DFT results

CuAsS2 [Pnma]
functional: r2SCAN+rVV10
center-to-center distance between adjacent layers in the bulk: 7.15 angstrom
min. interlayer contact length: 3.09 angstrom

romarchite (SnO), dilute limit of Zn doping
functional: r2SCAN+rVV10
remark: it replaces Sn
solution enthalpy at the solid solubility limit: 0.82 eV
ΔV: -2.0 Å³ per solute atom

rhombohedral Te4O9 [R-3, no. 148], missing tellurium atom (V_Te), Wyckoff position 18f (0.02, 0.28, 0.58)
functional: r2SCAN+rVV10 with HSE06 band edges
remark: further charges may be stable
free-to-bound emission linewidth at 300 K (hole capture in charge state -4): 0.44 eV

orthorhombic Fe2CoAl (001) surface [Immm, no. 71], CoAl termination above Fe
functional: r²SCAN
vacuum work function: 4.71 eV

CuBSe2 [Pna21], Br on Se's site, site 4a at 0.06 0.6 0.66
functional: r2SCAN with HSE06 band edges
free-to-bound emission linewidth at 300 K (hole capture in charge state 0): 0.22 eV

rhombohedral Zr3Pt4 (10-11) surface [R-3, no. 148], a half-occupied layer of Zr2Pt termination above Pt
functional: r²SCAN
perpendicular relaxation of the outermost platinum atoms away from the slab's central plane: -0.02 angstrom

orthorhombic RbBaPS4 (101) surface [Pnma, no. 62], Rb termination above 2 S, from the bulk band edges
functional: HSE
EA: 2.12 eV

monoclinic BaY4Si5O17 [P21/m, no. 11], yttrium-on-barium antisite defect (Y_Ba)
functional: r2SCAN with HSE06 band edges
unpaired electron number in the q = +1 state: 0.00
unpaired electron number in the q = 0 state: 1